First-principles data

compound; space group; functional; computed energy band gap [eV]
HfTi2S3; #190; rev-vdW-DF2; 0.00
Al2HfZn3; #123; optB86b-vdW; 0.00